According to r2SCAN meta-GGA, a (021)-oriented surface of orthorhombic Pu2Al3Si4 (plutonium aluminum silicide) in Cmce, #64 has an E_surf of 1.15 J m-2. At the r2SCAN meta-GGA level, a (10-1)-oriented surface of monoclinic LaY3S6 (lanthanum yttrium sulfide) in P2_1/m, #11 shows an E_surf of 0.78 J m-2. At the r2SCAN meta-GGA level, a (10-10)-oriented surface of hexagonal Ti4GaN2 (titanium gallium nitride) in P6_3/mmc, #194 shows an E_surf of 1.94 J m-2. According to r2SCAN+rVV10, a (20-1)-oriented surface of monoclinic Nb2VSe4 (niobium vanadium selenide) in C2/m, #12 has an E_surf of 0.53 J m-2. According to r2SCAN meta-GGA, the (201) surface of La4AsTe3 in Cmmm has an E_surf of 0.51 J m-2. At the r2SCAN meta-GGA level, a (11-20)-oriented surface of hexagonal La3MgAlS7 (lanthanum magnesium aluminum sulfide) in P6_3, #173 shows an E_surf of 0.77 J m-2. According to r2SCAN meta-GGA, rhombohedral intermetallic LaMg2Ni9 (11-26) in R-3m, #166 has an E_surf of 1.74 J m-2. According to r2SCAN meta-GGA, a (310)-oriented surface of tetragonal LaRu4B4 (lanthanum ruthenium boride) in P4_2/n, #86 has an E_surf of 2.19 J m-2. At the r2SCAN+rVV10 level, a (10-12)-oriented surface of hexagonal LuBeGe (lutetium beryllium germanide) in P-6m2, #187 shows an E_surf of 2.04 J m-2. At the r2SCAN meta-GGA level, monoclinic intermetallic BaZnIn (001) in C2/m, #12 shows an E_surf of 0.36 J m-2. According to r2SCAN meta-GGA, a (111)-oriented surface of tetragonal Hf5TaGe4 (hafnium tantalum germanide) in P4/m, #83 has an E_surf of 2.05 J m-2. According to r2SCAN meta-GGA, A-site-ordered perovskite LaCu3Fe4O12 (310) has an E_surf of 1.32 J m-2. At the DFT-LDA level, the (21-30) surface of kotulskite (PdTe) in P63/mmc shows an E_surf of 0.73 J m-2. According to r2SCAN meta-GGA, tetragonal intermetallic BaMg11 (110) in I4_1/amd, #141 has an E_surf of 0.80 J m-2. At the r2SCAN meta-GGA level, a (001)-oriented surface of monoclinic Al2Ti7O15 (aluminum titanium oxide) in C2/m, #12 shows an E_surf of 1.02 J m-2. At the r2SCAN meta-GGA level, orthorhombic intermetallic DyPdSn (101) in Pnma, #62 shows an E_surf of 1.08 J m-2. According to r2SCAN meta-GGA, the (211) surface of Sc3Pd4In in Im-3m has an E_surf of 1.26 J m-2. At the r2SCAN meta-GGA level, orthorhombic yttrium borate (301) in Pnma, #62 shows an E_surf of 0.99 J m-2. At the r2SCAN meta-GGA level, the (001) surface of YNiBC in P4/nmm (no spin) shows an E_surf of 1.44 J m-2. At the r2SCAN meta-GGA level, tetragonal intermetallic TcPdAl2 (100) in P4/mmm, #123 shows an E_surf of 2.18 J m-2. At the r2SCAN meta-GGA level, cubic intermetallic CuAl7 (111) in Fm-3m, #225 shows an E_surf of 0.90 J m-2. At the r2SCAN meta-GGA level, orthorhombic intermetallic Sc6Rh2In (100) in Immm, #71 shows an E_surf of 1.20 J m-2. At the r2SCAN meta-GGA level, a (10-12)-oriented surface of trigonal Ca7Mg4VO12 (calcium magnesium vanadium oxide) in P3m1, #156 (remark: may be polar) shows an E_surf of 1.40 J m-2. At the r2SCAN meta-GGA level, a (010)-oriented surface of orthorhombic RbYZnTe3 (rubidium yttrium zinc telluride) in Cmcm, #63 (remark: may be polar) shows an E_surf of 0.57 J m-2.